Simulation summary

According to LAK, the neutral Y_i defect in cubic LuYF6 [#225] (supercell size: 32 atoms) has a total magnetic moment per cell of 1 Bohr magnetons and a largest on-site spin moment of 0.364 Bohr magnetons.
According to GGA-PBEsol, Hf substituting for Ag in AgAlTe2 [I-42d] (1 in 10) (remark: doubtful: the moment doesn't fit the electron count, so bands are partly filled on this k-mesh) has a total magnetic moment per cell of 2.263 Bohr magnetons and a largest on-site spin moment of 0.837 Bohr magnetons.
According to r²SCAN, Si substituting for Al in Rb2LiAlF6 [P-3m1] (1 in 6) (remark: doubtful) has a total magnetic moment per cell of 0.157 Bohr magnetons and a largest on-site spin moment of 0.003 Bohr magnetons.
According to LDA, Sc substituting for Zr in ZrMo2O8 [C2/m] (1 in 4) has a total magnetic moment per cell of 0.975 Bohr magnetons and a largest on-site spin moment of 0.065 Bohr magnetons.